formula	case	theory	remark	common logarithm of the reaction probability per surface collision from the gas phase at 300 °C, layer blocking not included
the reaction CH3CH2OH* → CH2CH2OH* + H* on Mo(110) precovered with 1.7 PhEt per nm²	1.75 nm² cell, PhEt: ethylbenzene	harmonic transition-state theory on rev-vdW-DF2	this method missed its lab check on clean surfaces' barriers; the search may have missed a lower arrangement of the layer; any barrier to entering the layer is left out	-3.3